Relaxed structures from a DFT study of F on O's site in amorphous Ga-Zn oxide (Ga:Zn = 1:1)

They can include metastable forms and reference structures, such as a clean host or a free molecule. Learned potentials proposed many of the starting structures, and made any amorphous part.

A periodic cell (FGa36O89Zn36, charge +1), relaxed in r2SCAN:
162
Lattice="12.5286 0 0 0 12.5286 0 0 0 12.5286" pbc="T T T"
F 10.151 5.86 0.147
Ga 12.096 6.55 0.141
O 8.84 10.041 0.058
O 2.324 2.591 0.251
Zn 8.922 4.327 0.314
O 1.116 7.796 0.263
O 4.295 0.502 0.492
O 7.379 1.013 0.493
Ga 2.886 7.167 0.507
Ga 11.854 3.189 0.583
O 3.376 5.332 0.592
O 10.037 2.878 0.798
O 4.144 8.53 0.766
O 12.327 10.541 0.874
O 11.217 8.001 1.01
O 5.541 3.758 1.102
O 0.078 4.964 1.057
Ga 6.833 6.449 1.504
Zn 9.11 1.385 1.646
Ga 0.286 8.891 1.568
Ga 7.871 9.737 1.589
O 7.911 7.891 1.68
Zn 6.293 2.193 1.794
Zn 12.066 12.35 1.794
O 12.418 1.998 1.867
O 8.222 5.271 1.879
Zn 9.688 7.084 1.911
O 10.107 12.361 2.02
O 6.118 10.254 2.096
Ga 4.277 4.654 2.183
Ga 4.367 9.643 2.195
Zn 1.768 2.253 2.327
O 2.288 6.855 2.401
O 3.202 11 2.404
Zn 4.145 0.14 2.47
Ga 1.296 5.32 2.483
O 5.366 6.272 2.584
O 2.566 4.032 2.783
O 5.97 0.659 2.965
O 7.951 2.485 2.999
O 8.611 10.188 3.203
O 0.743 9.08 3.33
O 3.074 1.388 3.425
Zn 11.247 2.65 3.443
Ga 8.507 4.225 3.42
O 0.526 12.219 3.444
O 10.295 4.255 3.647
O 5.133 3.745 3.688
O 10.333 7.458 3.71
Zn 6.576 11.228 3.712
Ga 9.668 11.751 3.728
O 4.064 8.746 3.836
Zn 1.821 10.883 3.76
Ga 5.393 7.476 3.982
Zn 2.173 7.845 4.033
O 0.459 5.347 4.135
Zn 8.755 8.534 4.318
Ga 7.024 1.447 4.368
Zn 11.582 8.937 4.359
O 10.591 0.959 4.466
O 0.39 2.462 4.531
Ga 3.945 2.531 4.519
Zn 11.112 5.843 4.569
O 6.837 8.31 4.617
O 8.009 12.353 4.596
O 7.607 5.195 4.711
Ga 12.44 0.696 4.813
O 10.707 10.606 4.771
Ga 5.838 4.801 5.015
Ga 1.206 3.978 5.157
O 4.76 6.294 5.251
O 5.347 1.678 5.449
O 5.588 11.21 5.425
O 2.962 3.65 5.556
Zn 4.235 9.846 5.585
O 2.434 10.539 5.57
O 7.819 2.382 5.842
O 2.26 7.554 5.938
O 11.989 8 6.044
Zn 9.55 1.581 6.066
Zn 4.59 0.065 6.326
Zn 8.602 5.879 6.299
O 8.975 7.91 6.255
O 10.473 5.429 6.401
Zn 10.772 11.296 6.532
Zn 7.426 11.699 6.455
O 0.004 12.451 6.503
O 5.594 4.067 6.649
Zn 6.922 8.191 6.555
Ga 3.822 6.99 6.694
O 2.818 0.488 6.839
O 0.852 4.344 6.936
Ga 6.381 2.386 7.03
O 10.931 2.482 7.045
O 4.79 8.533 7.016
Ga 1.625 11.467 6.963
Ga 0.984 8.274 7.079
O 9.257 12.41 7.117
Ga 11.544 4.188 7.21
Ga 10.538 8.122 7.164
Zn 2.893 4.049 7.436
O 7.063 6.367 7.489
O 7.163 9.956 7.494
O 6.309 0.552 7.622
O 0.591 10.007 7.605
Zn 11.99 1.215 7.945
O 10.329 9.926 7.908
O 3.851 5.725 8.053
Ga 5.78 5.108 8.188
O 3.771 2.604 8.402
Ga 2.487 1.246 8.539
Zn 5.468 9.377 8.611
Ga 8.627 9.946 8.612
O 1.423 7.57 8.719
O 6.457 3.251 8.81
O 11.021 7.443 8.755
O 1.79 11.943 8.867
Zn 9.454 0.356 8.995
O 4.84 11.185 9.001
O 0.882 2.054 9.051
O 11.608 4.406 9.051
Zn 11.981 10.663 9.06
Ga 6.386 12.205 9.255
Zn 7.778 6.876 9.357
O 11.383 12.506 9.402
Zn 8.317 3.679 9.612
O 9.015 5.43 9.639
Zn 2.488 6.289 9.596
O 8.055 11.457 9.641
Ga 10.749 5.907 9.679
Ga 4.976 2.362 9.792
O 8.375 8.617 9.84
O 9.069 1.95 9.886
O 6.089 5.797 9.876
Ga 3.256 11.521 9.872
Ga 0.444 3.644 9.975
Zn 0.028 8.072 9.957
O 3.436 0.886 10.317
O 1.957 4.561 10.399
O 5.646 8.694 10.411
O 6.113 1.011 10.552
Zn 12.444 0.909 10.734
O 12.046 9.753 10.8
O 12.067 6.38 10.893
Ga 5.206 7.007 10.934
O 4.586 3.643 11.05
O 3.405 7.028 11.133
Zn 7.543 9.825 11.143
O 2.847 10.434 11.234
Zn 8.064 1.712 11.405
O 12.184 2.765 11.379
O 7.638 3.694 11.579
Zn 4.528 9.683 11.753
Zn 1.015 10.671 11.806
O 6.053 10.912 11.78
Ga 2.943 4.051 11.882
Ga 6.008 4.402 11.946
O 1.107 0.105 12.007
Ga 2.745 0.952 12.094
Ga 5.916 0.09 12.291
Zn 10.712 9.759 12.342
O 6.166 6.221 12.351

A periodic cell (FGa36O89Zn36, charge +1), relaxed in HSE06:
162
Lattice="12.5286 0 0 0 12.5286 0 0 0 12.5286" pbc="T T T"
Ga 12.106 6.551 0.148
O 8.844 10.033 0.07
O 2.337 2.588 0.231
F 10.152 5.865 0.184
Zn 8.926 4.325 0.319
O 1.121 7.788 0.275
O 4.291 0.493 0.479
O 7.365 1.009 0.485
Ga 2.89 7.165 0.508
Ga 11.85 3.19 0.586
O 3.375 5.332 0.591
O 10.037 2.868 0.785
O 4.131 8.537 0.768
O 12.34 10.539 0.876
O 11.232 8.005 1.009
O 5.522 3.742 1.102
O 0.078 4.966 1.06
Ga 6.835 6.445 1.5
Zn 9.102 1.379 1.633
Ga 0.296 8.891 1.566
Ga 7.87 9.727 1.596
O 7.914 7.882 1.671
Zn 6.298 2.187 1.797
Zn 12.056 12.336 1.817
O 12.423 2.015 1.873
O 8.191 5.246 1.877
Zn 9.697 7.107 1.908
O 10.103 12.364 2.036
O 6.12 10.237 2.1
Ga 4.279 4.66 2.179
Ga 4.371 9.636 2.198
Zn 1.788 2.268 2.286
O 2.286 6.849 2.403
O 3.218 10.993 2.421
Zn 4.141 0.143 2.458
Ga 1.298 5.318 2.484
O 5.368 6.277 2.577
O 2.572 4.038 2.77
O 5.965 0.655 2.971
O 7.945 2.477 3.002
O 8.603 10.187 3.205
O 0.745 9.078 3.326
O 3.077 1.401 3.404
Ga 8.497 4.218 3.416
Zn 11.256 2.649 3.456
O 0.52 12.213 3.459
O 10.282 4.246 3.63
O 5.131 3.758 3.687
O 10.337 7.457 3.711
Zn 6.571 11.235 3.708
Ga 9.658 11.748 3.735
O 4.075 8.737 3.835
Zn 1.827 10.887 3.765
Ga 5.397 7.467 3.982
Zn 2.179 7.848 4.031
O 0.457 5.325 4.128
Zn 8.761 8.537 4.326
Ga 7.022 1.442 4.369
Zn 11.591 8.933 4.366
O 10.588 0.952 4.476
Ga 3.945 2.538 4.499
O 0.374 2.453 4.56
Zn 11.106 5.823 4.555
O 6.846 8.281 4.617
O 8.005 12.352 4.595
O 7.606 5.174 4.716
Ga 12.432 0.69 4.82
O 10.691 10.596 4.772
Ga 5.837 4.798 5.019
Ga 1.201 3.966 5.159
O 4.765 6.293 5.251
O 5.343 1.69 5.439
O 5.58 11.216 5.422
O 2.957 3.644 5.539
Zn 4.236 9.842 5.585
O 2.441 10.553 5.578
O 7.812 2.37 5.844
O 2.266 7.567 5.944
Zn 9.55 1.58 6.078
O 11.995 8.018 6.061
Zn 4.587 0.081 6.317
Zn 8.61 5.881 6.292
O 8.987 7.91 6.262
O 10.48 5.411 6.39
Zn 10.759 11.298 6.528
Zn 7.415 11.705 6.455
O 0.001 12.444 6.505
Zn 6.927 8.187 6.553
O 5.593 4.07 6.652
Ga 3.827 6.995 6.689
O 2.816 0.49 6.851
O 0.853 4.33 6.932
Ga 6.377 2.39 7.025
O 4.794 8.529 7.016
Ga 1.625 11.472 6.968
O 10.923 2.484 7.069
Ga 0.992 8.281 7.088
O 9.249 12.408 7.122
Ga 11.55 4.183 7.213
Ga 10.544 8.134 7.17
Zn 2.915 4.047 7.414
O 7.073 6.364 7.49
O 7.164 9.954 7.489
O 6.295 0.561 7.621
O 0.606 10.009 7.619
Zn 12.002 1.216 7.943
O 10.324 9.93 7.913
O 3.856 5.73 8.041
Ga 5.786 5.119 8.183
O 3.765 2.607 8.41
Ga 2.489 1.248 8.544
Zn 5.47 9.38 8.613
Ga 8.621 9.95 8.607
O 1.418 7.568 8.722
O 6.454 3.257 8.802
O 11.012 7.442 8.755
O 1.796 11.948 8.866
Zn 9.455 0.354 9.003
O 11.626 4.421 9.048
O 4.842 11.186 9.006
O 0.887 2.057 9.058
Zn 11.98 10.671 9.062
Ga 6.378 12.211 9.249
Zn 7.787 6.87 9.364
O 11.382 12.514 9.401
Zn 8.312 3.681 9.616
Zn 2.496 6.294 9.595
O 8.042 11.459 9.632
O 9.025 5.428 9.653
Ga 10.753 5.907 9.677
Ga 4.981 2.377 9.784
O 8.36 8.628 9.832
O 9.052 1.949 9.883
O 6.088 5.807 9.867
Ga 3.257 11.524 9.866
Ga 0.449 3.647 9.977
Zn 0.018 8.067 9.957
O 3.439 0.883 10.308
O 1.953 4.568 10.406
O 5.636 8.686 10.409
O 6.102 1.013 10.545
Zn 12.447 0.924 10.73
O 12.051 9.757 10.797
O 12.045 6.391 10.905
Ga 5.209 7.002 10.933
O 4.59 3.648 11.047
O 3.413 7.021 11.138
Zn 7.556 9.843 11.146
O 2.853 10.444 11.227
Zn 8.038 1.724 11.396
O 12.188 2.778 11.383
O 7.63 3.699 11.585
Zn 4.526 9.678 11.745
Zn 1.019 10.681 11.8
O 6.053 10.913 11.781
Ga 2.949 4.057 11.877
O 1.115 0.111 11.99
Ga 6.003 4.394 11.962
Ga 2.75 0.951 12.077
Ga 5.909 0.087 12.28
Zn 10.722 9.755 12.346
O 6.16 6.212 12.351

A periodic cell (FGa36O89Zn36, charge -1), relaxed in r2SCAN:
162
Lattice="12.5286 0 0 0 12.5286 0 0 0 12.5286" pbc="T T T"
F 10.076 6.052 0.117
Ga 12.118 6.654 0.18
O 8.838 10.308 0.151
O 2.353 2.601 0.264
Ga 11.094 2.632 0.345
O 1.173 7.933 0.288
O 4.232 0.449 0.39
O 7.423 0.833 0.365
Zn 9.291 4.214 0.471
Ga 2.9 7.189 0.548
O 3.433 5.345 0.613
Zn 9.103 12.288 0.671
O 4.175 8.549 0.765
O 12.387 10.601 0.881
O 11.217 8.148 1.01
O 5.56 3.624 1.156
O 0.085 5.283 1.216
Ga 6.907 6.406 1.477
O 7.96 7.891 1.495
Ga 0.322 8.969 1.601
Zn 6.586 2.099 1.714
Ga 7.828 9.699 1.659
O 12.191 1.941 1.757
Zn 12.094 12.391 1.801
O 8.306 5.252 1.879
Zn 9.736 7.084 1.904
O 6.102 10.253 2.099
Zn 1.603 2.379 2.217
Ga 4.279 4.608 2.179
Ga 4.349 9.675 2.191
O 10.2 12.117 2.16
Zn 4.12 0.247 2.37
O 2.417 6.929 2.446
O 3.21 11.048 2.408
Ga 1.302 5.461 2.528
O 5.447 6.253 2.577
O 2.505 4.085 2.782
O 5.962 0.648 2.939
O 7.858 2.582 3.111
O 2.995 1.463 3.305
Zn 11.147 2.62 3.331
O 8.538 10.175 3.265
O 0.744 9.117 3.372
Ga 8.481 4.256 3.475
O 0.505 12.238 3.498
O 5.051 3.795 3.72
O 10.269 4.239 3.724
O 10.327 7.459 3.714
Zn 6.529 11.308 3.685
O 4.097 8.784 3.843
Zn 1.848 10.961 3.772
Ga 9.639 11.755 3.841
Ga 5.398 7.476 3.953
Zn 2.197 7.911 4.064
O 0.495 5.477 4.205
Ga 6.999 1.5 4.375
O 0.344 2.526 4.42
Zn 8.784 8.565 4.385
Zn 11.585 8.936 4.382
O 10.563 0.953 4.508
Ga 3.875 2.532 4.474
Zn 11.117 5.834 4.587
O 6.852 8.274 4.615
O 7.971 12.385 4.614
O 7.578 5.254 4.741
Ga 12.417 0.773 4.822
O 10.603 10.525 4.872
Ga 5.81 4.831 5.011
Ga 1.171 4.016 5.127
O 4.727 6.326 5.24
O 5.314 1.71 5.413
O 5.591 11.213 5.431
O 2.892 3.585 5.582
Zn 4.249 9.849 5.603
O 2.451 10.55 5.568
O 7.802 2.396 5.899
O 2.266 7.602 5.961
Zn 9.54 1.619 6.102
O 11.979 7.991 6.066
Zn 4.596 0.088 6.302
Zn 8.592 5.884 6.334
O 8.97 7.919 6.289
O 10.459 5.442 6.434
Zn 7.418 11.7 6.444
O 0.006 12.486 6.496
O 5.574 4.099 6.641
Zn 6.905 8.197 6.554
Zn 10.808 11.317 6.58
Ga 3.814 6.998 6.709
O 2.826 0.502 6.81
O 0.822 4.444 6.9
Ga 1.621 11.492 6.937
Ga 6.348 2.421 7.042
O 10.967 2.496 7.037
O 4.788 8.538 7.039
Ga 0.972 8.279 7.096
O 9.24 12.394 7.096
Ga 10.534 8.127 7.19
Ga 11.543 4.211 7.26
Zn 2.789 4.04 7.458
O 7.052 6.397 7.498
O 7.158 9.95 7.518
O 6.279 0.57 7.585
O 0.568 10.024 7.569
O 10.326 9.923 7.941
Zn 12.02 1.246 7.999
O 3.815 5.726 8.058
Ga 5.755 5.134 8.184
O 3.795 2.624 8.373
Ga 2.489 1.27 8.507
Zn 5.462 9.367 8.648
Ga 8.626 9.97 8.633
O 1.428 7.607 8.745
O 0.953 2.216 8.827
O 6.418 3.315 8.812
O 11.018 7.439 8.775
O 1.775 11.949 8.821
Zn 9.428 0.39 8.956
O 4.835 11.183 8.995
O 11.636 4.428 9.106
Zn 12.009 10.69 9.052
Ga 6.372 12.24 9.216
O 11.344 12.498 9.34
Zn 7.769 6.921 9.386
O 9.013 5.477 9.647
Zn 2.441 6.278 9.629
O 8.03 11.48 9.647
O 8.909 2.001 9.693
Zn 8.235 3.752 9.676
Ga 10.758 5.914 9.744
Ga 4.965 2.417 9.784
Ga 3.235 11.544 9.842
O 6.105 5.836 9.85
O 8.388 8.668 9.912
Ga 0.442 3.554 10.027
Zn 0.007 8.113 9.959
O 3.366 0.903 10.28
O 1.946 4.542 10.428
O 5.639 8.644 10.43
O 6.027 1.024 10.479
O 12.03 9.797 10.799
O 12.072 6.465 10.93
Zn 11.976 0.714 11.035
Ga 5.198 6.947 10.973
O 4.629 3.671 11.085
O 3.394 7.007 11.159
Zn 7.524 9.885 11.154
O 2.843 10.394 11.157
O 12.209 2.646 11.377
Zn 8.546 1.774 11.522
O 7.787 3.671 11.728
Zn 4.515 9.673 11.727
Zn 1.051 10.66 11.808
O 6.029 10.909 11.77
Ga 2.957 4.073 11.906
O 1.063 0.079 11.971
Ga 2.655 0.97 12.044
Ga 6.101 4.282 12.051
Ga 5.859 0.132 12.159
O 10.305 0.93 12.172
O 6.177 6.13 12.357
Zn 10.761 9.79 12.389

A periodic cell (FGa36O89Zn36, charge -1), relaxed in HSE06:
162
Lattice="12.5286 0 0 0 12.5286 0 0 0 12.5286" pbc="T T T"
F 10.08 6.058 0.146
O 2.358 2.599 0.236
Ga 12.133 6.658 0.186
O 8.84 10.306 0.162
Ga 11.102 2.626 0.348
O 1.181 7.929 0.301
O 4.232 0.449 0.378
O 7.413 0.83 0.358
Zn 9.284 4.221 0.479
O 3.433 5.345 0.609
Ga 2.906 7.187 0.552
Zn 9.102 12.289 0.673
O 4.165 8.557 0.766
O 12.397 10.599 0.882
O 11.232 8.151 1.012
O 5.55 3.617 1.155
O 0.1 5.293 1.219
Ga 6.907 6.409 1.471
O 7.96 7.891 1.495
Ga 0.329 8.972 1.6
Zn 6.587 2.093 1.716
Ga 7.828 9.696 1.665
O 12.197 1.941 1.76
Zn 12.08 12.384 1.825
O 8.285 5.247 1.883
Zn 9.741 7.103 1.903
O 6.104 10.243 2.101
Zn 1.618 2.385 2.182
Ga 4.282 4.614 2.172
Ga 4.355 9.67 2.194
O 10.187 12.117 2.171
Zn 4.119 0.249 2.357
O 3.226 11.043 2.422
Ga 1.311 5.459 2.533
O 2.423 6.921 2.45
O 5.45 6.262 2.57
O 2.513 4.084 2.764
O 5.959 0.646 2.943
O 7.843 2.585 3.118
O 2.999 1.472 3.288
Zn 11.15 2.616 3.339
O 8.529 10.175 3.268
O 0.747 9.113 3.368
Ga 8.471 4.255 3.472
O 0.502 12.233 3.512
O 5.047 3.812 3.718
O 10.257 4.234 3.704
O 10.33 7.461 3.716
Zn 6.524 11.312 3.684
O 4.109 8.778 3.841
Zn 1.855 10.965 3.776
Ga 9.63 11.752 3.847
Ga 5.402 7.47 3.953
Zn 2.205 7.915 4.061
O 0.496 5.456 4.2
Ga 6.995 1.497 4.377
O 0.325 2.517 4.446
Zn 8.788 8.566 4.392
Zn 11.593 8.933 4.388
O 10.56 0.944 4.516
Ga 3.874 2.543 4.452
Zn 11.113 5.816 4.573
O 6.859 8.252 4.616
O 7.967 12.386 4.614
O 7.576 5.237 4.748
Ga 12.409 0.765 4.827
O 10.592 10.518 4.87
Ga 5.808 4.829 5.016
Ga 1.162 4.001 5.13
O 4.734 6.327 5.242
O 5.309 1.723 5.401
O 5.58 11.221 5.429
O 2.887 3.583 5.561
Zn 4.25 9.847 5.603
O 2.456 10.564 5.576
O 7.795 2.385 5.902
O 2.271 7.612 5.966
Zn 9.537 1.614 6.111
O 11.985 8.006 6.081
Zn 4.591 0.107 6.293
Zn 8.6 5.886 6.329
O 8.98 7.917 6.297
O 10.465 5.423 6.423
Zn 7.405 11.707 6.444
O 0.001 12.479 6.498
O 5.571 4.102 6.644
Zn 6.909 8.19 6.553
Zn 10.793 11.317 6.575
Ga 3.818 7.003 6.703
O 2.822 0.504 6.821
O 0.822 4.418 6.899
Ga 1.619 11.496 6.942
Ga 6.345 2.425 7.037
O 4.791 8.535 7.038
O 10.952 2.496 7.063
Ga 0.979 8.285 7.102
O 9.23 12.39 7.101
Ga 10.539 8.137 7.195
Ga 11.546 4.205 7.262
Zn 2.815 4.038 7.434
O 7.06 6.394 7.502
O 7.159 9.946 7.511
O 6.266 0.579 7.584
O 0.578 10.025 7.58
O 10.319 9.926 7.944
Zn 12.03 1.246 7.995
O 3.821 5.731 8.046
Ga 5.76 5.142 8.181
O 3.789 2.625 8.382
Ga 2.489 1.27 8.514
Zn 5.463 9.37 8.647
Ga 8.618 9.97 8.625
O 1.423 7.603 8.745
O 0.955 2.208 8.843
O 6.415 3.321 8.803
O 11.007 7.436 8.775
O 1.781 11.948 8.818
Zn 9.425 0.388 8.963
O 4.835 11.184 8.995
O 11.653 4.44 9.103
Zn 12.006 10.698 9.054
Ga 6.363 12.247 9.21
O 11.34 12.503 9.338
Zn 7.78 6.91 9.395
Zn 2.45 6.284 9.629
O 8.015 11.478 9.634
O 8.889 1.991 9.7
Zn 8.228 3.747 9.687
O 9.022 5.469 9.66
Ga 10.762 5.912 9.742
Ga 4.971 2.428 9.777
O 6.103 5.841 9.846
Ga 3.237 11.543 9.835
O 8.373 8.676 9.902
Ga 0.446 3.556 10.028
Zn 12.526 8.105 9.957
O 3.366 0.895 10.271
O 1.942 4.547 10.433
O 5.63 8.637 10.427
O 6.011 1.023 10.47
O 12.036 9.798 10.796
O 12.052 6.476 10.942
Zn 11.979 0.726 11.03
Ga 5.202 6.945 10.972
O 4.633 3.671 11.085
O 3.402 7 11.164
Zn 7.535 9.903 11.154
O 2.849 10.403 11.152
O 12.199 2.656 11.372
Zn 8.559 1.786 11.537
O 7.778 3.671 11.734
Zn 4.515 9.669 11.72
Zn 1.054 10.668 11.802
O 6.028 10.912 11.767
Ga 2.963 4.078 11.899
O 1.071 0.082 11.951
Ga 2.661 0.968 12.027
Ga 5.857 0.132 12.146
Ga 6.097 4.279 12.06
O 10.309 0.927 12.178
O 6.175 6.126 12.357
Zn 10.774 9.783 12.39

A periodic cell (Ga36O90Zn36), relaxed in r2SCAN:
162
Lattice="12.5286 0 0 0 12.5286 0 0 0 12.5286" pbc="T T T"
O 8.811 9.986 0.088
Ga 11.905 6.51 0.163
O 2.33 2.582 0.255
Zn 8.994 4.481 0.267
O 1.082 7.777 0.255
O 10.138 5.932 0.358
O 4.33 0.49 0.47
O 7.412 1.039 0.515
Ga 2.839 7.163 0.497
O 9.921 2.757 0.618
Ga 11.767 3.198 0.574
O 3.325 5.328 0.616
O 4.105 8.529 0.768
O 12.374 10.594 0.883
O 0.095 4.915 1.029
O 11.23 8.148 1.017
O 5.388 3.634 1.1
Ga 6.795 6.414 1.53
Ga 0.323 8.912 1.55
Ga 7.851 9.675 1.62
Zn 9.107 1.368 1.767
Zn 6.301 2.171 1.826
O 7.918 5.011 1.842
O 7.89 7.826 1.804
Zn 12.06 12.35 1.816
O 12.351 2.015 1.867
Zn 9.738 7.086 1.853
O 6.099 10.196 2.118
O 10.1 12.329 2.057
Ga 4.23 4.636 2.199
Ga 4.335 9.625 2.208
Zn 1.735 2.264 2.288
Zn 4.143 0.135 2.438
O 2.252 6.856 2.413
O 3.189 10.998 2.41
Ga 1.261 5.318 2.452
O 5.299 6.268 2.589
O 2.524 4.03 2.817
O 5.962 0.613 2.988
O 7.942 2.417 3.058
O 8.588 10.157 3.229
O 0.735 9.098 3.336
O 3.062 1.395 3.378
Ga 8.438 4.197 3.407
Zn 11.228 2.655 3.48
O 0.527 12.243 3.464
O 10.239 4.247 3.561
O 5.117 3.738 3.698
O 10.315 7.446 3.694
Zn 6.558 11.189 3.727
Zn 1.804 10.884 3.768
Ga 9.649 11.71 3.755
O 4.028 8.741 3.856
Ga 5.351 7.463 3.989
Zn 2.134 7.836 4.045
O 0.421 5.337 4.114
Zn 8.707 8.453 4.29
Zn 11.559 8.915 4.345
Ga 6.999 1.397 4.405
O 10.567 0.957 4.488
Ga 3.925 2.511 4.506
Zn 11.069 5.812 4.523
O 0.358 2.467 4.552
O 6.795 8.293 4.636
O 7.996 12.311 4.632
O 7.588 5.176 4.727
Ga 12.417 0.698 4.835
O 10.722 10.603 4.789
Ga 5.813 4.798 5.025
Ga 1.204 3.989 5.134
O 4.727 6.285 5.266
O 5.57 11.191 5.444
O 5.319 1.661 5.454
O 2.945 3.62 5.557
Zn 4.214 9.832 5.607
O 2.421 10.546 5.582
O 7.794 2.355 5.867
O 2.236 7.557 5.953
O 11.97 8.003 6.049
Zn 9.531 1.572 6.096
Zn 4.574 0.047 6.345
Zn 8.597 5.853 6.313
O 8.963 7.888 6.251
O 10.462 5.388 6.358
Zn 7.412 11.68 6.484
O 12.517 12.453 6.522
Zn 6.911 8.176 6.569
Zn 10.76 11.291 6.553
O 5.563 4.058 6.654
Ga 3.796 6.989 6.712
O 2.803 0.492 6.845
O 0.85 4.357 6.918
Ga 6.349 2.38 7.042
O 10.926 2.478 7.05
O 4.766 8.526 7.048
Ga 1.609 11.468 6.975
Ga 0.956 8.272 7.097
Ga 11.547 4.184 7.205
Ga 10.519 8.115 7.168
O 9.249 12.407 7.154
Zn 2.879 4.037 7.433
O 7.053 6.353 7.469
O 7.151 9.935 7.507
O 6.294 0.542 7.626
O 0.568 10.01 7.611
O 10.312 9.915 7.918
Zn 11.965 1.211 7.97
O 3.826 5.714 8.057
Ga 5.766 5.112 8.188
O 3.77 2.602 8.404
Ga 2.48 1.248 8.549
Zn 5.461 9.358 8.647
Ga 8.614 9.939 8.629
O 1.407 7.578 8.736
O 6.445 3.262 8.806
O 11.01 7.429 8.755
O 1.786 11.937 8.872
Zn 9.427 0.36 9.042
O 11.613 4.411 9.041
O 4.836 11.175 9
O 0.872 2.054 9.054
Zn 11.965 10.653 9.075
Ga 6.375 12.212 9.275
Zn 7.778 6.862 9.359
O 11.373 12.499 9.422
Zn 8.26 3.65 9.647
O 9.007 5.4 9.58
Zn 2.462 6.279 9.604
O 8.044 11.45 9.647
Ga 10.734 5.896 9.697
Ga 4.977 2.375 9.803
O 6.087 5.848 9.846
O 8.358 8.608 9.85
O 9.111 1.961 9.941
Ga 3.256 11.52 9.876
Ga 0.43 3.645 9.988
Zn 0.016 8.056 10.002
O 3.425 0.886 10.31
O 1.958 4.539 10.392
O 6.093 1.027 10.527
O 5.635 8.692 10.457
Zn 12.451 0.909 10.741
O 12.038 9.759 10.811
O 12.066 6.36 10.896
O 4.587 3.682 11.036
Ga 5.19 6.989 10.954
O 3.389 7.006 11.135
Zn 7.524 9.816 11.161
O 2.85 10.429 11.234
O 12.168 2.76 11.383
O 7.648 3.728 11.605
Zn 8.462 1.866 11.671
Zn 4.539 9.715 11.789
Zn 1.02 10.682 11.805
O 6.061 10.949 11.778
Ga 2.94 4.052 11.888
O 1.132 0.115 11.993
Ga 6.005 4.34 12.034
Ga 2.772 0.95 12.096
Ga 5.977 0.156 12.243
O 6.111 6.181 12.376
Zn 10.712 9.756 12.383
